DFT results

When an aluminum-vacancy complex (Va_C–Al_C) in cubic diamond (C) (charge -1, spin 1, about D3d symmetry, nucleus: C with 4 C at 1.51 to 1.55 Å, 1.51 Å from the atom with the most spin, mean of 12 alike) is calculated with HSE06 hybrid DFT, the principal ¹³C hyperfine value (smallest in size) is -1.59 MHz, the principal ¹³C hyperfine value (middle in size) is -3.70 MHz, the principal ¹³C hyperfine value (largest in size) is -4.55 MHz and the core-polarization part of the isotropic ¹³C hyperfine coupling is -0.43 MHz. We ran HSE06 hybrid DFT on F on C's site next to vanadium (V, which isn't a vacancy) on Si's site in 4H-SiC (P63mc) (4H polytype, charge -1, spin 3/2, on the hexagonal site of Si and the quasi-cubic site of C, about Cs symmetry, nucleus: C with 4 Si at 1.88 to 1.93 Å, 3.45 Å from the atom with the most spin, mean of 2 alike) and found that its principal ¹³C hyperfine value (smallest in size) is 10.4 MHz, its principal ¹³C hyperfine value (middle in size) is 10.7 MHz, its principal ¹³C hyperfine value (largest in size) is 15.0 MHz and its core-polarization part of the isotropic ¹³C hyperfine coupling is -0.95 MHz.